[r2SCAN] orthorhombic Ho₆Co₂Ga (Immm) (remark: 4f moments left out): log moment slope with log volume = 4.96, hydrostatic bulk modulus = 57.9 GPa